With PBEsol on HSE06 geometries, we obtain for an O vacancy (charge 0; 5.5 Å into the amorphous ZrO2 from the interface; nearest its centre are Zr at 2.1 Å, Zr at 2.1 Å and Zr at 2.1 Å) in a stack of amorphous ZrO₂/amorphous Al₂O₃ heterostructure (remark: atoms' shifts narrowly missed their lab check; one small model of the interface) an O 1s ΔBE due to the defect (initial state, single atom, r = 3.0 Å from the defect centre) of 0.00 eV, an initial-state ΔBE(O 1s) due to the defect (avg. of 2 atoms, lower ΔBE of 2 site types 3.4 Å from defect center) of -0.07 eV, a defect-induced chemical shift of the oxygen 1s binding energy (initial state, one atom, higher-valued of 2 environments at 3.4 Å from the defect centre) of 0.05 eV, an O 1s ΔBE due to the defect (initial state, single atom, r = 3.6 Å from the defect centre) of -0.03 eV, a Zr 3d ΔBE due to the defect (initial state, single atom, r = 3.6 Å from the defect centre) of -0.10 eV and a Zr 3d ΔBE due to the defect (initial state, single atom, r = 3.7 Å from the defect centre) of -0.08 eV.

Calculations on gaseous ScH(iPr)2 (name: hydridodiisopropylscandium) with ωB97M-V without VV10//ωB97X-D3(BJ) yield a μ of 1.85 D.

With HSE06 on r²SCAN geometries, we obtain for an O atom (bonded to 3 In and 1 Zn at 2.12 to 2.32 Å) in non-crystalline In-Zn oxide of metal composition In:Zn = 5:1 (defect-free, quenched sample 7) (remark: such values missed their lab check; a learned potential made the glass) a C_Q (e²qQ/h) of ¹⁷O of 3.91 MHz.

With r2SCAN, we obtain for Ga on Ta's site in amorphous Ta4N (mean over sites) (remark: not checked against measurements; a learned potential made the glass) an E_sub (vs. bulk Ga and bulk Ta) of 0.54 eV.

Calculations on inward diffusive transport of H at the mixed Si–Ti termination of TiSi(210) (axes b < c < a, the most weakly bound atom of an adsorbed layer of 10.3 H atoms/nm² (10 per cell), with the others left on the surface, from its most stable site on the surface to that up to 2.15 Å deep) with rev-vdW-DF2 (remark: not checked against measurements; the saddle leads to a state with another adatom moved) yield an overall activation barrier Ea (not ZPE-corrected) of 0.60 eV, a ΔE_ZPE (transition state minus initial state) of 0.02 eV and an attempt frequency at 300 °C of 8.3e+12 s⁻¹.

With HSE06, we obtain for the point defect Au_Ge in Ge (in its lowest form at each charge) (remark: the spin is unsure) a (+1/0) charge transition level above the VBM at -1.5% hydrostatic volume change of 0.074 eV, a (+1/0) charge transition level above the VBM at +1.5% hydrostatic volume change of 0.058 eV, a Fermi level above EV at which the stable charge state changes between +1 and 0, for the lowest-energy defect orientation at -1% strain under uniaxial stress along [110] of 0.074 eV and a Fermi level above EV at which the stable charge state changes between +1 and 0, for the lowest-energy defect orientation at +1% strain under uniaxial stress along [110] of 0.076 eV.

Calculations on B on Ga's site next to Li on Ga's site in wurtzite GaN in P63mc (charge -2) with r2SCAN yield an average partial charge from Bader analysis of 3 gallium atoms 3.5 Å away from the defect center of 1.60 e, an average partial charge from Bader analysis of 2 gallium atoms 4.1 Å away from the defect center of 1.60 e and an average partial charge from Bader analysis of 2 gallium atoms 4.2 Å away from the defect center of 1.61 e.

Calculations on Ta on Zr's site next to Y on Zr's site in monoclinic ZrO2 in P21/c (charge +1, spin 1/2, about C1 symmetry, nucleus: O with 3 Zr at 2.07 to 2.18 Å, 2.68 Å from the atom with the most spin) with PBEsol on HSE06 geometries yield a ¹⁷O isotropic hyperfine coupling constant of -6.56 MHz, a ¹⁷O dipolar hyperfine coupling T (A∥ = a_iso + 2T) of -13.9 MHz, an eQV_zz/h at the ¹⁷O nucleus of 1.09 MHz and a net unpaired spin inside the atomic Voronoi polyhedron of 0.090 electrons.

With B3LYP-D4/C-PCM, we obtain for the second transition state in the aqueous cleavage of the Si-O bond of Si(OH)3-OC(O)CH3 (a cluster model of deposited SiO2) by HF2⁻ (3 further explicit waters, etchant at 1 mol/L, associative path; at this point: Si-O breaks and H transfer) a length of the Si–O bond to the leaving group of 2.292 Å and an imaginary frequency magnitude of 142 cm^-1.

With r²SCAN+rVV10, we obtain for the band of the torsion of OH bonded to Si (one mode per cell) at the reacting site before the step O-HfCl3* + tBuOH → O-HfCl2(OtBu)* + HCl (earlier: HfCl4 binds at O-H and loses Cl as HCl) on α-cristobalite SiO₂(101) slab bearing 4.9 single silanols (≡Si-OH) per square nanometer of surface (1.6 nm² cell) (remark: not checked against measurements) an IIR per cell (E ⊥ surface) of 3.4 km/mol.

Calculations on the reaction Ta-O + HBr → Ta-Br + H-O of one molecule with one Ta-O bond in amorphous Ta2O5 (at one 1.81 Å bond picked as typical, with the attacked Ta bonded to 5 O, and the leaving O to 2 Ta at an angle of 141° to the bond) with r²SCAN+rVV10 (remark: this method missed its lab check on reaction energies; a learned potential made the glass; other bonds change too; the search is unsure in glasses with a metal; the molecule splits at another bond first; the attacked bond doesn't fully break; the search may have missed a lower form) yield a Gibbs energy of reaction ΔrG (25 °C, all partial pressures 1 bar) of 1.87 eV, a Gibbs energy of reaction ΔrG (400 °C, all partial pressures 1 bar) of 2.50 eV and a Gibbs energy of reaction ΔrG (900 °C, all partial pressures 1 bar) of 3.31 eV.

Calculations on the substitutional-interstitial Mn-B pair (Mn on the Cu site) in Cu in #225 (108-site supercell, 2.06 Å apart, sharing 4 host neighbours, B beside 5 Cu) with PBEsol on rescaled r²SCAN geometries (remark: not checked against measurements; the lone B has another site of nearly the same energy) yield a binding energy Eb (positive values indicate an attractive interaction) of 0.184 eV.